Within rev-vdW-DF2, Ir(CH2CHCH)* → Ir* + CH2CHCH* on the Ir(211) surface is found to have a d_TS(Ir-C), breaking bond of 2.82 angstrom, an imaginary frequency of the transition state (magnitude, rigid slab) of 143 cm⁻¹, a Bader charge on the adsorbate in the transition state (net) of -0.18 e and an E_ZPE(TS) − E_ZPE(IS) of -0.02 eV.